First-principles data

1. In$_2$ZnGeP$_4$ (I$\bar{4}$2m): r²SCAN+rVV10 B$_0$ 77 GPa
2. W$_3$Ta$_4$ (I4/mmm): r²SCAN B$_0$ 243 GPa